Computed values

We ran DD-PBE0 on HSE06 geometries on Cu_Zn-V_Zn in wurtzite zinc(II) oxide (charge -1, spin 1, about Cs symmetry, nucleus: Zn with 4 O at 1.94 to 1.99 Å, 3.21 Å from the atom with the most spin, mean of 2 alike) (remark: the isotropic part lacks core polarization) and found that its isotropic hyperfine coupling constant of ⁶⁷Zn is -5.30 MHz and its ⁶⁷Zn dipolar hyperfine coupling T (A∥ = a_iso + 2T) is -0.57 MHz.